Crystal; Symmetry; Method; Formation energy [eV per atom]
Na4CrSbO6; C2, No. 5; r2SCAN+U; -2.0